Calculated properties

Formula, Space group, Theory, Remark, Highest zone-center phonon [cm⁻¹]
ScNO4, I41/amd, MACE-MPA-0 (machine-learned potential), without LO-TO splitting, 836